According to RPBE on r²SCAN geometries, a lithium atom occupying a silicon lattice site (LiSi) in NbSi2 (niobium disilicide) (space group P6_222, hexagonal) (remark: not checked against measurements) has a defect formation energy of dissolved Li, chemical potentials fixed by bulk Li and bulk Si of 1.11 eV. At the r2SCAN level, Co in fcc Rh (at the Σ3 (111)[1-10] coherent twin STGB) (dopant on Rh site, 1.33 dopant atoms/nm²) shows a smallest distance between an cobalt atom and any rhodium atom of 2.66 Å, a Bader charge of the Co solute of 0.48 e, a segregation-induced normal expansion of the grain boundary, relative to the undecorated boundary of -0.02 Å and a magnetic moment at the Co solute site of 2.20 Bohr magnetons. According to r²SCAN+rVV10, the etch step (*O)2SiF2 + HF(g) → (*O)SiF3 + *OH (HF breaking the Si-O back bond; once the site has reacted with 1 HF) on α-quartz SiO2(10-10) with 7.6 vicinal silanols per nm² (1.31 nm² cell) (remark: not checked against measurements) has an energy change on adsorption of the intact reactant (negative if bound) of -0.75 eV, an energy of reaction (infinitely separated reactants to product) of -0.37 eV and an energy of reaction from isolated reactants to product at the most favorable site sampled of -0.63 eV. According to r²SCAN+rVV10, a gain peak (mostly the symmetric C-H stretch of CH3 bonded to C) in the infrared difference spectrum (after less before, reacting groups only, field normal to the surface, 20 cm-1 line width) of the step N-H* + Mo(NtBu)2(NMe2)2 → N-Mo(NtBu)2(NMe2)* + HNMe2 on β-Si3N4(0001) with 6.0 NH2/nm² and 6.0 NH/nm² (supercell cross-section 1.5 nm²) (remark: such values missed their lab check in r2SCAN+rVV10; the product may have lower forms) has a ν̃_harm of 3011 cm-1. At the r2SCAN level, a Ga atom (bonded to 4 O; 2.93 Å from the defect) at an O vacancy holding two H (charge +2; as one H on metal and a hydroxyl; the missing O was bonded to 3 Ga; nearest metals Ga at 1.9 Å, Ga at 2.0 Å, Ga at 2.1 Å, Zn at 3.0 Å and Ga at 3.1 Å) in amorphous Ga-Zn-O with Ga:Zn = 5:1 (remark: not checked against measurements; a learned potential made the glass; without the cell's charged background, about 0.2 eV higher per unit of positive charge; with the core hole its sign may differ) shows a ΔE_B(Ga 1s, initial state) with respect to the pristine-film Ga average of 0.04 eV and a Ga 1s binding energy shift without final-state effects, relative to the same atom in the absence of the defect of -0.01 eV. At the rev-vdW-DF2 level, a ZrS2 monolayer on a polar single-layer CuBiP2S6 substrate ((√3×√3)R30° on (1×1), polar layer strained to fit, with ZrS2 on its Cu-bearing face and its dipole pointing toward that face) (remark: not checked against measurements) shows a VBM relative to the vacuum level above of -6.161 eV and an energy of the conduction band bottom with the top-side vacuum level set to zero of -5.503 eV. At the PBEsol on r²SCAN geometries level, iron in an interstitial position (Fe_i) in V2N (divanadium nitride) (space group P-31m, trigonal) (remark: not checked against measurements) shows a solution energy of Fe relative to bulk Fe of 3.34 eV. At the r²SCAN+rVV10 level, wurtzite GaN with 16.7% Fe on the cation sublattice (zero external stress, random alloy modelled by one Ga40Fe8N48 SQS) (remark: an electronic state is unsure) shows a Ga effective coordination number of 4.0, an average bond length of Ga of 1.945 Å, a Fe effective coordination number of 4.0, an average bond length of Fe of 1.967 Å, a N effective coordination number of 4.0 and an average bond length of N of 1.948 Å. According to ωB97M-V/SMD//B3LYP-D4, the cleavage of the Si–H bond in SiH2(SiH3)-H (Si cluster model) by aqueous NH2O⁻ (explicit solvation by 3 further H2O, 1 mol dm⁻³ etchant, by an associative mechanism) (remark: this method missed its lab check) has an E_elec(RC) rel. to isolated reactants of -33.1 kJ/mol, a ΔE‡_el (separated reactants → TS1, Si-O bond formation) of -12.9 kJ/mol, a relative electronic energy of the adduct intermediate (separated reactants set to zero) of -47.8 kJ/mol, an electronic energy of TS2 (Si–H bond cleavage and H transfer) relative to separated reactants of 18.9 kJ/mol and a product complex (PC) electronic energy relative to infinitely separated reactants of -93.3 kJ/mol. At the HSE06 level, a vacancy–lithium defect pair (VO–LiGa) in monoclinic gallia (charge -1, spin 1/2, on the O site with 3 Ga at a mean 1.91 Å and the Ga site with 6 O at a mean 2.00 Å, about C1 symmetry, nucleus: O with 3 Ga at 1.85 to 1.94 Å, 1.85 Å from the atom with the most spin) (remark: this charge is never the stable one) shows a ¹⁷O A-tensor eigenvalue of smallest magnitude of -35.6 MHz, an oxygen-17 hyperfine interaction tensor eigenvalue with the middle absolute value of -36.2 MHz, a largest-magnitude principal value of the ¹⁷O hyperfine tensor of -66.0 MHz and a core spin-polarisation contribution to A_iso(¹⁷O) of 7.42 MHz. At the r²SCAN+rVV10 level, zinc blende Al0.67Sc0.33N with C on 2.08% of the anion sites and O on 2.08% of the anion sites (stress-free, one quasi-random Al32Sc16CN46O cell) (remark: the same calculation in HSE06 missed its lab check) shows a calculated bandgap energy (counting any defect levels) of 2.58 eV. According to LAK on r²SCAN geometries, an O atom (bonded to 1 In and 2 Ga; 3.29 Å from the defect) at an O vacancy holding one H (charge -1; as H on metal; the missing O was bonded to 2 Ga and 1 Zn; nearest metals Ga at 1.5 Å, Ga at 1.5 Å, Zn at 2.1 Å, Zn at 3.5 Å and Zn at 3.6 Å) in a-In–Ga–Zn–O with cation ratio In:Ga:Zn = 1:4:1 (remark: such values missed their lab check; a learned potential made the glass; metals trap two of the electrons, and in HSE06 such forms are almost never as stable as charge +1) has a ¹⁷O quadrupole coupling constant (C_Q) of 5.32 MHz.